First-principles data

| crystal | space group | case | method | result |
|---|---|---|---|---|
| TlSbTe2 (thallium antimony telluride) | R-3m | absolute temperature 300 K | r2SCAN+rVV10 | third-order force as a percentage of the second-order force for classical thermal displacements 26; four-phonon share of heat-carrying phonon scattering in per cent 16; tunnelling contribution as a percentage of thermal conductivity 15 |
| Sr4SnSe5 | I4 | absolute temperature 600 K | r2SCAN+rVV10 | third-order force as a percentage of the second-order force for classical thermal displacements 29; four-phonon share of heat-carrying phonon scattering in per cent 25; tunnelling contribution as a percentage of thermal conductivity 25 |
| Zn2Ge3O8 | C2/m | at 300 K | r²SCAN | third-order force as a percentage of the second-order force for classical thermal displacements 13; four-phonon share of heat-carrying phonon scattering in per cent 7; tunnelling contribution as a percentage of thermal conductivity 4 |
| Y6MnSn2S14 | P3 | absolute temperature 300 K | r²SCAN | third-order force as a percentage of the second-order force for classical thermal displacements 18; four-phonon share of heat-carrying phonon scattering in per cent 8; tunnelling contribution as a percentage of thermal conductivity 21 |
| Nd3UO6Cl3 | P63/m | absolute temperature 600 K | r²SCAN | third-order force as a percentage of the second-order force for classical thermal displacements 19; four-phonon share of heat-carrying phonon scattering in per cent 13; tunnelling contribution as a percentage of thermal conductivity 45 |
| Al5P3Se3 | Pmm2 | at 600 K | r²SCAN | third-order force as a percentage of the second-order force for classical thermal displacements 22; four-phonon share of heat-carrying phonon scattering in per cent 21; tunnelling contribution as a percentage of thermal conductivity 3 |
| BaSb2S4 | P21/c | absolute temperature 300 K | r2SCAN+rVV10 | third-order force as a percentage of the second-order force for classical thermal displacements 20; four-phonon share of heat-carrying phonon scattering in per cent 11; tunnelling contribution as a percentage of thermal conductivity 36 |
| SrAl2Se2S2 | Cccm | at 600 K | r2SCAN+rVV10 | third-order force as a percentage of the second-order force for classical thermal displacements 24; four-phonon share of heat-carrying phonon scattering in per cent 13; tunnelling contribution as a percentage of thermal conductivity 12 |
| SiC (silicon carbide) | P63mc | absolute temperature 300 K | r²SCAN | third-order force as a percentage of the second-order force for classical thermal displacements 10; four-phonon share of heat-carrying phonon scattering in per cent 1; tunnelling contribution as a percentage of thermal conductivity 1 |
| TiSn2O6 | P42/mnm | absolute temperature 300 K | r²SCAN | third-order force as a percentage of the second-order force for classical thermal displacements 14; four-phonon share of heat-carrying phonon scattering in per cent 4; tunnelling contribution as a percentage of thermal conductivity 3 |
| Ni9O10 | P-1 | absolute temperature 600 K | r2SCAN+U | third-order force as a percentage of the second-order force for classical thermal displacements 24; four-phonon share of heat-carrying phonon scattering in per cent 7 |
| Ba2FeUO6 | Fm-3m | absolute temperature 300 K | r2SCAN+U | third-order force as a percentage of the second-order force for classical thermal displacements 14; four-phonon share of heat-carrying phonon scattering in per cent 13; tunnelling contribution as a percentage of thermal conductivity 8 |
| SrGe3S4 | Pm | at 600 K | r²SCAN | third-order force as a percentage of the second-order force for classical thermal displacements 28; four-phonon share of heat-carrying phonon scattering in per cent 19; tunnelling contribution as a percentage of thermal conductivity 23 |
| LaBS3 | Pna21 | absolute temperature 600 K | r²SCAN | third-order force as a percentage of the second-order force for classical thermal displacements 23; four-phonon share of heat-carrying phonon scattering in per cent 13; tunnelling contribution as a percentage of thermal conductivity 27 |
| YSiTe3 | P-31m | at 600 K | r2SCAN+rVV10 | third-order force as a percentage of the second-order force for classical thermal displacements 26; four-phonon share of heat-carrying phonon scattering in per cent 14; tunnelling contribution as a percentage of thermal conductivity 6 |
| CaSeO4 (calcium selenate) | Cmce | absolute temperature 300 K | r²SCAN | third-order force as a percentage of the second-order force for classical thermal displacements 15; four-phonon share of heat-carrying phonon scattering in per cent 12; tunnelling contribution as a percentage of thermal conductivity 11 |